First-principles data

Formula; Space group; Case; Functional; Remark; Result
orthorhombic MoW; Amm2, #38; -; r²SCAN; -; "crystal density 14.72 g/cm3; mean nearest-neighbor separation 2.734 Å; length of lattice vector a 4.465 Å; b 6.323 Å; c-axis length 8.942 Å; mean distance d_avg of the 14 nearest atoms from the Mo site 2.918 Å"
orthorhombic Be4O3S; Amm2, #38; -1% biaxial strain in the (001) plane; r²SCAN; -; static dielectric constant 8.8
rhombohedral LiO6ScSn2; R3, #146; -; PBEsol; -; "elastic constant C33 223.1 GPa; elastic constant C44 76.40 GPa; Poisson's ratio (Voigt–Reuss–Hill average) 0.278; polycrystalline longitudinal elastic wave velocity vl 6.573 km s⁻¹; polycrystalline shear wave velocity 3.646 km s⁻¹; ΘD (elastic) 536.1 K"
HfRuIBr5; Cm; -; PET-MAD-S 1.6+D3(BJ) (machine-learned potential); doubtful: the cell and its end members may not have kept one structure; energy of mixing ΔE_mix (reference states: HfRuI6 and HfRuBr6, both in space group P-31m) 1.121 meV per atom